DFT results

Crystal	Space group	System	Theory	Remark	Result
InAs (F-43m) with Zn replacing 3.12% of the In atoms (5.6×10²⁰ cm⁻³)	-	non-SOC calculation, ordered array of charge-neutral dopants, undoped r2SCAN+rVV10 cell parameters	LAK on r²SCAN geometries	not checked against measurements	hole Fermi energy (E_v − E_F) with the acceptors replaced by host atoms and their holes compensated by jellium 0.175 eV
6-atom nickel cluster adsorbed on θ-TaN(0001) whose next N sites are all filled by NH	-	without surface reaction	RPBE	the same calculation in r2SCAN+rVV10 missed its lab check; a lower flat form between the capping groups may have been missed; a larger cell may hold a lower, longer shape; rests on an intact structure that is metastable against reacting with the surface; an idealized termination	energy of the heaped or upright form less the flat-lying form -1.21 eV
gaseous MnH(CO)4	-	name: tetracarbonylhydridomanganese	ωB97X-D3(BJ)	-	Hirshfeld charge on Mn 0.04 e; Hirshfeld charge on H -0.07 e; minimum Hirshfeld charge on a single CO ligand -0.01 e; highest net charge on an individual carbonyl ligand from Hirshfeld population analysis 0.02 e
HNEtMe adsorbed on bare Ge(100), with buckled dimers (p(2×2))	-	coverage 0.78 per nm², intact	HSE06-D3//r²SCAN+rVV10	the same calculation in r2SCAN+rVV10 missed its lab check	binding energy to the surface (negative if bound) -1.67 eV
prereaction complex for gas-phase formation of NiH(SiH3)Cl2 from NiCl2 and SiH4 by oxidative addition (OA)	-	triplet spin state	ωB97X-D3(BJ)	-	interatomic distance R(Si-H) for the bond cleaved during the reaction 1.53 Å; MBO of the Si–H bond that breaks in the reaction 0.68; Ni-Si internuclear distance for the bond formed in going from reactants to products 2.74 Å; MBO of the Ni–Si bond that forms in the reaction 0.24; Ni-H internuclear distance for the bond formed in going from reactants to products 1.78 Å; MBO of the Ni–H bond that forms in the reaction 0.28
zinc-blende Si0.5Ge0.5	F-43m	V_Ge–F_i pair, an ordered alloy, charge -2, spin 1/2, about Cs symmetry, nucleus: Si with 4 Ge at 2.41 to 2.45 Å, 2.45 Å from the atom with the most spin, mean of 2 alike	HSE06 hybrid DFT	the isotropic part lacks core polarization	smallest-magnitude principal value of the ²⁹Si hyperfine tensor -37.4 MHz; median-magnitude eigenvalue of A(²⁹Si) -39.2 MHz; largest-magnitude principal value of the ²⁹Si hyperfine tensor -56.2 MHz
S diffusion along the Σ5 (210)[001] symmetric tilt grain boundary in fcc Cu	-	-	r2SCAN meta-GGA	this method missed its lab check	E_a along [001], with any defect formation energy included 0.82 eV; E_a along [1-20], with any defect formation energy included 1.26 eV; minimum activation energy over directions, referenced to bulk diffusion -0.65 eV; minimum Q_gb plus segregation energy, relative to lattice diffusion -1.81 eV
V_Pt defect in a suspended 1T-PtS2 monolayer	-	-	HSE06 hybrid DFT	a hybrid suits the metal reservoir poorly; not checked against measurements	neutral-state formation energy with face-centred cubic platinum as the reference phase 4.44 eV; neutral-state formation energy at the Pt-rich chemical potential limit 4.44 eV; neutral-state formation energy at the S-rich chemical potential limit 3.01 eV
F_O defect in melt-quenched amorphous InGaZnO4 (quench rate: 270 K/ps)	-	E_F at the CBM, chemical potentials referenced to ½F2 and ½O2	HSE06 (relaxed in HSE06)	a learned potential made the glass; not checked against measurements; some of its traps are shallow in r2SCAN, and may ionise in a larger cell	formation energy spread (1σ) over sites at charge -1 0.44 eV
hydroxylated (0001) surface of α-quartz SiO2 (geminal silanols, 9.7 OH/nm²)	-	ordered monolayer of the aminosilane C12H29NSi (O-H* + R-SiMe2(NMe2) → O-SiMe2R* + HNMe2, R = octyl), Γ = 2.44 molecules nm⁻², 2/cell	r²SCAN+rVV10 on rev-vdW-DF2 geometries	not checked against measurements	ΔE_rxn per molecule (vs uncoated surface + gas, negative if favourable) -1.02 eV
gas-phase dissociation AlH2(NEtMe)⁻ → AlH(NEtMe) + H⁻	-	-	ωB97M-V//ωB97X-D3(BJ)	not checked against measurements; the ion is at best metastable	energy change on dissociation at 0 K 2.82 eV
a-Si3N4 with an areal density of 4.3 per nm² for NH2 and 4.3 per nm² for NH	-	reaction [C4H6O2]H* + RuO4 → [C4H6O2]ORuO2(OH)* at a full inhibitor layer of butanoic acid (bound by nPrCOOH + NH2* → C4H7O2* + NH3; 4.3 per nm²), less one molecule per cell,, at a gas pressure of 10 Pa, in a 1.16 nm² simulation cell	transition-state theory on r²SCAN+rVV10	not checked against measurements; its edge-sharing tetrahedra may be unusually reactive; one patch of a glass that a learned potential made; the slab has a lower form; with estimated vibrations	Arrhenius parameter E_a for the rate constant from the adsorbed state at 250 °C 1.00 eV; log10 of the prefactor of the reaction from the adsorbed state in s⁻¹ at 250 °C 12.3; log10 of the forward rate constant from the adsorbed state (s⁻¹) at 250 °C 2.7; log10(k_−1/s⁻¹) for the reverse step at 250 °C -2.8; lg of the reactive collision probability at the surface at 250 °C -8.9
bare W(110)	-	tetrakis(ethylmethylamido)hafnium adsorbed on a full inhibitor layer of acetylacetone (enol) (bound by Hacac → C5H7O2* + ½ H2; 2.7 per nm²), less one molecule per cell,, 1.48 nm² cell, gas at 10 Pa	transition-state theory on rev-vdW-DF2//r²SCAN+rVV10	not checked against measurements; with estimated vibrations	log10 of the equilibrium site occupancy (fraction of sites) by the intact molecule at 250 °C, neglecting reactions -8.7
gas-phase reaction Al(CH3CH(CH2)CH3)I2 → AlHI2 + CH3C(CH2)CH3	-	-	r²SCAN-D4//PBE0-D3(BJ)	the same calculation in ωB97M-V missed its lab check	298 K enthalpy of reaction 115.9 kJ/mol
clean silicon (100) surface with p(2×2) dimer buckling	-	band of the rock of CH3 bonded to N (mixed with the rock of CH3 bonded to C; rock of CH2 bonded to C and N; the higher in wavenumber of 2 such; 3 modes per cell) at the reacting site after the step Hf(NEtMe)4 → Hf(NEtMe)3* + NEtMe*, 1.2 nm² per periodic cell	DFT (PBEsol)	not checked against measurements; the product may have lower forms	infrared band strength per cell for out-of-plane polarisation 19 km/mol
LaMg4Cu	P-62m	r2SCAN structure	PBEsol + Boltzmann transport with a constant mean free path	not checked against measurements	transverse Lorentz-force magnetoresistance Δρ/ρ (mean over three axes, B × MFP = 100 T nm) 4.3 %; transverse Lorentz-force magnetoresistance Δρ/ρ (mean over three axes, B × MFP = 1000 T nm) 93 %; orbital magnetoresistance with field parallel to current (average of three axes, B times mean free path = 100 T nm) 2.5 %; orbital magnetoresistance with field parallel to current (average of three axes, B times mean free path = 1000 T nm) 37 %
Ru(0001) with a quarter monolayer of atomic oxygen adsorbed at hcp hollows in a (2×2) arrangement	-	surface Ru atom (bonded to H and 9 Ru; 1.2 Å below the adsorbate-free surface's top heavy atom; one of 3 alike) beside intact adsorbed Al(NMe2)3, adsorbate coverage of 0.99 per nm²	r²SCAN on r²SCAN+rVV10 geometries	-	Bader charge on Ru in the ground state 0.01 e; Bader charge on Ru in the core-hole state, including the charge of the hole -0.28 e
4H-SiC	-	Ni_i defect, 4H polytype, charge +1, spin 1/2, about Cs symmetry, nucleus: C with 4 Si at 1.88 to 1.89 Å, 4.74 Å from the atom with the most spin, mean of 2 alike	DD-PBE0 on HSE06 geometries	-	¹³C isotropic hyperfine parameter a_iso 2.94 MHz; anisotropic ¹³C HFC A_aniso (A∥ = A_iso + 2A_aniso) 2.62 MHz; net unpaired spin inside the atomic Voronoi polyhedron 0.021 electrons
sinoite (Si2N2O)	-	N_O–V_O pair, charge +2, spin 1/2, about Cs symmetry, nucleus: Si with 1 O at 1.62 Å and 3 N at 1.71 to 1.73 Å, 3.88 Å from the atom with the most spin, mean of 2 alike	HSE06 hybrid DFT	the isotropic part lacks core polarization	²⁹Si Fermi contact term 1.36 MHz; anisotropic part b of the silicon-29 hyperfine interaction (where A∥ = a + 2b) -0.30 MHz
amorphous Ta2O5 surface with an OH density of 4.7 nm⁻²	-	reaction [C2H5O]* + MoO2Cl2 → Cl* + [C2H5O]MoO2Cl at a full inhibitor layer of ethanol (bound by EtOH + OH* → C2H5O* + H2O; 4.7 per nm²), less one molecule per cell,, at a gas pressure of 10 Pa, in a 1.27 nm² simulation cell	transition-state theory on HSE06-D3(BJ)//r²SCAN+rVV10	not checked against measurements; in the adsorbed product the ligand only bridges to the surface; one patch of a glass that a learned potential made; the slab has a lower form; with estimated vibrations	k_B T² d ln k_des/dT for the gaseous product at 400 °C 0.98 eV; log10(k_des/s⁻¹) of the gaseous product at 400 °C 12.7
CH3N adsorbate on PtSi(011) with Si termination, indexed with axes b < a < c	-	-	rev-vdW-DF2	the surface itself rearranges	net charge of the adsorbed species by Bader analysis -1.36 e; adsorbate-induced work function change, one adsorbate per 1.58 nm² -0.36 eV; highest harmonic vibrational frequency of the adsorbate 2995 cm^-1
amorphous In-Ga oxide (In:Ga = 3:1)	-	Ga atom (neighbours O at 1.80, 1.84 and 1.85 Å; H at 1.62 Å; nearest metal Ga at 3.15 Å; 1.62 Å from the defect) at an O vacancy holding two H (charge 0; as two H on metals; the missing O was bonded to 2 In and 2 Ga; nearest metals Ga at 2.1 Å, In at 2.1 Å, Ga at 2.2 Å, In at 2.5 Å and Ga at 3.3 Å)	LAK on r²SCAN geometries	such values missed their lab check; a learned potential made the glass	⁷¹Ga quadrupolar coupling constant C_Q -13.8 MHz; quadrupole asymmetry parameter η 0.31
clean TiN(100)	-	tetrakis(dimethylamido)zirconium adsorbed on a full inhibitor layer of acetylacetone (enol) (bound by Hacac → C5H7O2* + ½ H2; 3.4 per nm²), in-plane cell area 1.78 nm²	r²SCAN+rVV10	not checked against measurements; its electronic state is in doubt	E_ads of the molecule (negative = bound) -0.71 eV
amorphous In-Ga-Zn oxide (In:Ga:Zn = 3:1:1)	-	O atom (bonded to 2 In and 2 Zn at 1.88 to 2.26 Å), defect-free, quenched sample 3	LAK on r²SCAN geometries	such values missed their lab check; a learned potential made the glass	oxygen-17 quadrupolar coupling C_Q 2.22 MHz
HfSiO4	I41/amd	In on Hf's site	r2SCAN meta-GGA	-	closest indium–oxygen distance, charge state 0 2.12 Å; off-center displacement of In (charge state 0) 0.12 Å; closest indium–oxygen distance, charge state -1 2.15 Å; off-center displacement of In (charge state -1) 0.00 Å
the reaction BHOC(CH3)(CHC(CH3)(O))* → BOC(CH3)(CHC(CH3)(O))* + H* on Mo(110)	-	-	harmonic transition-state theory on RPBE//rev-vdW-DF2	-	log₁₀ of the forward rate constant k_f (s⁻¹) at 200 °C 10.9; log₁₀ of the forward rate constant k_f (s⁻¹) at 300 °C 11.4; log₁₀ of the forward rate constant k_f (s⁻¹) at 400 °C 11.7; lg(k_rev/s⁻¹) at 300 °C, site-normalised, unit coverages 11.2
CH2CCCHCHCHCO adsorbed on Rh(211)	-	-	rev-vdW-DF2	-	shortest adsorbate-to-substrate C–Rh bond distance 2.02 Å; shortest adsorbate-to-substrate O–Rh bond distance 2.08 Å; r_max(C–C), adsorbate-internal bonds 1.48 Å; C–O bond length in the adsorbate 1.28 Å
gaseous Co(C2H4)2⁻	-	triplet, anion of: bis(ethylene)cobalt	ωB97X-D3(BJ)	-	zero-point energy correction 2.789 eV
gas-phase reactant complex for MoOF4 + SiH3OSiOSiH3 → MoO(SiF(OSiH3)2)F3	-	singlet; second reactant: a molecular model of a twofold Si, which is a silylene; surface modeled: silica	PBE0-D3(BJ)//ωB97X-D3(BJ)	not checked against measurements	enthalpy relative to the separated reactants at 298 K -44.3 kJ/mol
gas-phase dissociative ionization e⁻ + PMe2(OSiMe3) → PMe(OSiMe3) + CH3⁺ + 2 e⁻	-	-	ωB97M-V//ωB97X-D3(BJ)	not checked against measurements	thermodynamic threshold (T = 0 K) 12.84 eV
gas-phase reaction [SbF3]2 → 2 SbF3	-	-	ωB97M(2)//PBE0-D3(BJ)	not checked against measurements; the dimer is a loose pair	heat of dissociation at 298 K 42.7 kJ/mol
gas-phase dissociative ionization e⁻ + Hf(NH2)(NMe2)3 → Hf(NH2)(NMe2)2⁺ + NMe2 + 2 e⁻	-	-	r²SCAN-D4//ωB97X-D3(BJ)	not checked against measurements	thermodynamic threshold (T = 0 K) 9.27 eV